DFT results

At the rev-vdW-DF2 level, BHN(C(CH3)(NCH3))(CH3) adsorbed on the Rh(111) surface (remark: some starts fell apart, so it may be short-lived) shows a closest B(ads)–Rh(surf) contact of 2.07 Å, a closest H(ads)–Rh(surf) contact of 1.77 Å, a closest N(ads)–Rh(surf) contact of 2.06 Å, a closest C(ads)–Rh(surf) contact of 2.09 Å, a d_B–H of the adsorbed species of 1.35 Å and a d_B–N of the adsorbed species of 1.47 Å.